Calculated properties

formula; space group; system; functional; remark; result
Th2NAsO; P3m1; +1% biaxial strain in the (0001) plane; r2SCAN+D3(BJ)-ATM; without LO-TO splitting; ω_max(Γ) 495 cm-1
TiNbAl4; Amm2; -; HSE06; -; D(E) averaged from about 0.2 eV below to about 0.2 eV above EF 0.318 states/eV per atom
triclinic Ge₂AlGa₃O₈; P1, #1; -; r2SCAN; -; average nearest-neighbor distance around Al (CN = 4) 1.765 Å
cubic Sc₆AlFeO₂; Fm-3m, #225; -; HSE06; -; calculated electronic band gap 0.00 eV
half-Heusler ZrNiGe; F-43m; -; PBEsol; -; "C44 85.55 GPa; Hill-averaged Poisson ratio 0.261; speed of sound (longitudinal, polycrystalline) 5.972 km/s; transverse elastic wave velocity in the polycrystal 3.394 km/s; Debye temperature (elastic) 441.9 K"
tetragonal Rb₂CaCl₄; I4/mmm, #139; -; r2SCAN; -; "D_calc 2.498 g/cm³; ⟨dNN⟩ 2.834 Å; length of lattice vector a 5.326 Å; lattice parameter c 16.53 Å; average Ca-site bond length (6 nearest neighbors) 2.678 Å"
C15 ZrCo₂; -; uniaxially strained by -1.6% along [001]; LDA; -; "D(E) averaged from about 0.2 eV below to about 0.2 eV above EF 1.167 states/eV per atom; energy difference ΔE with respect to the unstrained lattice 2.261 meV per atom; uniaxial stress σ (positive in tension) -3.509 GPa"
tetragonal OsGa₃; P4₂/mnm, #136; (001) in-plane biaxial strain of -2.4%; HSE06; -; calculated minimum vertical band gap 1.494 eV
hexagonal ordered Zr₀.₅Ti₀.₅; P-6m2, #187; superlattice period 3 + 3; HSE12; -; calculated electronic band gap 0.00 eV
orthorhombic TiCuZnGe; Pmmm, #47; -; r2SCAN; -; ΔHf -0.32 eV atom⁻¹
MgBeCd4Se2Te4; C2; +1% uniaxial strain along [010]; HSE06; -; calculated electronic band gap 1.74 eV
orthorhombic ordered Mg₀.₅Cd₀.₅O; Pmmn, #59; -; PET-OMAD-S (machine-learned potential); -; "lowest zone-center optical phonon frequency (negative if imaginary) 86.24 cm-1; direction-averaged lattice contribution to the thermal conductivity at 300 K 5.600 W/(m·K); average lattice thermal conductivity of the isotopically pure crystal at 300 K 5.652 W/(m·K)"